[r2SCAN+U] K5Cu3O4 (Cmcm): net moment = 0.00 μB per atom
[r2SCAN+rVV10] In₂CuPr₃K₂SeS₆ (P3m1, No. 156) (remark: 4f moments left out): net moment = 0.00 μB per atom
[r2SCAN+rVV10] CdAlSbSe (Pmn21): net moment = 0.00 μB per atom
[hybrid DFT (HSE06)] LaLu3Te6 (C2/m): net moment = 0.00 μB per atom
[DFT (r2SCAN)] ZnHg₂ (I4/mmm, No. 139): net moment = 0.00 μB per atom
[DFT (r2SCAN)] Zr₃MgO (Cmcm, No. 63): net moment = 0.00 μB per atom
[DFT (r2SCAN)] WO₃ (P3, No. 143): net moment = 0.00 μB per atom
[DFT-PBEsol] SnPd₄Sc₂Ge (P4/mmm, No. 123): net moment = 0.00 μB per atom
[DFT (r2SCAN)] Al₅Nb (P6₃22, No. 182): net moment = 0.00 μB per atom
[DFT (r2SCAN)] Pd₆MgBa₂ (Fm3̄m, No. 225): net moment = 0.00 μB per atom
[DFT (r2SCAN)] NaAgTa2O6 (R3): net moment = 0.00 μB per atom
[DFT (r2SCAN)] Ti₄Be₄Pb₂Ba₃O₁₇ (C2, No. 5): net moment = 0.00 μB per atom
[DFT (r2SCAN)] IrSi₃As₃ (Cmc2₁, No. 36): net moment = 0.00 μB per atom
[r2SCAN+U] CrLi₃O₄ (P2/c, No. 13): net moment = 0.12 μB per atom
[r2SCAN+U] wulfenite (MoPbO₄) (I4₁/a, No. 88): net moment = 0.00 μB per atom
[HSE06+D3] ScLiP₂S₆ (P3̄1c, No. 163): net moment = 0.00 μB per atom